DFT results

We ran r²SCAN on PbCd2ZnSe4 in Pm, No. 6 ((001) in-plane biaxial strain of -2.4%) and found that its lowest optical phonon frequency at Γ (imaginary shown as negative) is 20.64 cm^-1.

We ran r²SCAN on BaSrCu2Si2 in P-3m1, No. 164 (lattice parameters set to BaCaCu2Si2 values) and found that its average nearest-neighbor distance is 2.679 Å and its mean Sr-site bond distance (CN = 12) is 3.237 Å.

We ran GGA-PBEsol on MgTaAu2 in I4/mmm, No. 139 (lattice parameters set to MgTaIr2 values) and found that its ab-plane ρ × λ is 9.159 10⁻¹⁶ Ω m² and its c-axis resistivity scaling figure of merit (ρ0λ) is 13.15 10⁻¹⁶ Ω m².

When Ta2Mn3Be in R-3m, No. 166 is calculated with HSE06, the lowest optical phonon frequency at Γ (imaginary shown as negative) is 115.2 cm^-1.

We ran HSE06 on C40 tantalum digermanide (pressurized to 20 GPa) (remark: without LO-TO splitting) and found that its maximum zone-center phonon frequency (no LO-TO splitting) is 294 cm^-1.

We ran r²SCAN on RbMgAgTe2 in I-4m2, No. 119 (under uniaxial strain of +1% in the [001] direction, other dimensions fixed) (remark: without LO-TO splitting) and found that its maximum zone-center phonon frequency (no LO-TO splitting) is 250 cm^-1.

We ran PET-OMat-S (machine-learned potential) on HfZrGe2O8 in I-4m2, No. 119 and found that its average volume per atom is 12.0 Å^3/atom.

We ran LAK on ScGaAl in P4/nmm, No. 129 (remark: doubtful: it includes the strain energy of another functional's geometry) and found that its formation energy per atom is -0.50 eV atom⁻¹.

When MgPd2Cu in P4/mmm, No. 123 is calculated with LDA, the electronic DOS in a window of about ±0.2 eV centered on the Fermi energy is 0.215 states/eV per atom and the average Fermi velocity is 7.919 10⁵ m/s.

We ran HSE06 on ScAlN2 in Pmc21, No. 26 and found that its calculated Eg is 2.79 eV.

We ran r2SCAN0+SOC on BaSrHgP2 in Cmc21 and found that its calculated Eg is 1.81 eV.

We ran OFR2 on Zr2IClBr4 in Pm, No. 6 (remark: doubtful: it includes the strain energy of another functional's geometry) and found that its formation energy per atom is -1.65 eV atom⁻¹.